Simulation summary

Compound & Space group & Method & Magnetic moment per atom [μB/atom] \\
\hline
rhombohedral Zr3Te3SeS & #166 & DFT-r2SCAN & 0.00 \\